MACE-MPA-0 (machine-learned potential) gives MgAsP (C222) (2 + 2 superlattice) a formation energy of -0.27 eV per atom.